r2SCAN predicts that a (0001) slab of rhombohedral intermetallic Hf2Ta5Fe6 (space group R-3m) has a hydrogen adsorption energy calculated with the r²SCAN functional of -0.74 eV.
r2SCAN predicts that the (010) surface of MoP2 (space group Cmc21) (slab: large) has a hydrogen adsorption energy calculated with the r²SCAN functional of -0.12 eV, a sulfur adsorption energy calculated with the r²SCAN functional of 0.06 eV and a r²SCAN adsorption energy difference ΔE_H* − ΔE_S* of -0.19 eV.